{"formula": "V2ZrCo3", "sg": "P4/mmm", "xc": "N12", "net magnetic moment μ [μ_B/atom]": 0.25}
{"formula": "Ti3Pd5", "sg": "P4/mmm", "case": "under uniaxial strain of +2.4% in the [100] direction, other dimensions fixed", "xc": "optB88-vdW", "density of states within about 0.2 eV of the Fermi energy [states/eV per atom]": 0.711}
{"formula": "HfPd7", "sg": "Fm-3m", "xc": "HSEsol", "theoretical E_g [eV]": 0.00}
{"formula": "Al4GaN4As", "sg": "I-4m2", "xc": "vdW-DF-cx", "remark": "doubtful", "density of states within about 0.2 eV of the Fermi energy [states/eV per atom]": 0.112}